Simulation summary

## (1 1 0)-oriented HfGeTe4 surface in Cmc21, 3.8 Å thick layer
DFT (LDA) results
ionization potential: 5.23 eV